Simulation summary

[r²SCAN] AgCdPS4 [#82]: magnetic moment = 0.00 μB/atom
[r²SCAN+D4] As8S16 [#75]: magnetic moment = 0.00 μB/atom
[r²SCAN+rVV10] Li2MgSn [F-43m]: magnetic moment = 0.00 μB/atom
[r²SCANh] Li2HgGeO4 [#121]: magnetic moment = 0.00 μB/atom
[GGA-PBEsol] Hg9Te [#4]: magnetic moment = 0.00 μB/atom
[GGA-PBE] LuB3O6 [#146]: magnetic moment = 0.00 μB/atom
[r²SCAN] ErNi4P2 [#136] (remark: 4f moments left out): magnetic moment = 0.00 μB/atom
[r²SCAN] YBeSi [#109]: magnetic moment = 0.00 μB/atom
[r²SCAN+U] CrF3 [P6322]: magnetic moment = 0.00 μB/atom
[r²SCAN] PdCu2Au2 [#139]: magnetic moment = 0.00 μB/atom
[r²SCAN] CaSc2ZrN4 [#139]: magnetic moment = 0.00 μB/atom
[r²SCAN+rVV10] Tl4Ba3O5 [#160]: magnetic moment = 0.00 μB/atom
[r²SCAN] BaNiS2 [#129]: magnetic moment = 0.00 μB/atom
[r²SCAN+rVV10] Ag2TcCl6 [#148]: magnetic moment = 0.00 μB/atom
[r²SCAN] NaPt3Cd4 [#123]: magnetic moment = 0.00 μB/atom
[r²SCAN+D4] PtSeS [P212121]: magnetic moment = 0.00 μB/atom